First-principles data

At the vdW-DF-cx level, a Ti atom occupying a W lattice site (TiW) in χ-WCo$_3$ (1-in-6 replacement) (remark: doubtful: it includes the strain energy of another functional's geometry) shows a substitution energy of -1.02 eV. At the PET-OMat-S (machine-learned potential) level, a Zn atom occupying a Mg lattice site (ZnMg) in MgPt$_2$Ga (space group I4/mmm) (1-in-8 replacement) shows a substitution energy of 0.73 eV. At the PET-OMat-S (machine-learned potential) level, a Pd atom occupying a Ni lattice site (PdNi) (next to 4 Fe, 4 Mn and 4 Ni) in Mn$_2$Fe$_3$Ni$_3$ (space group P4mm) (1-in-12 replacement) shows a substitution energy of 0.10 eV. At the r2SCAN+D3(BJ)-ATM level, a Br atom occupying a N lattice site (BrN) in zinc-blende InN (1-in-16 replacement) (remark: doubtful) shows a substitution energy of 1.29 eV.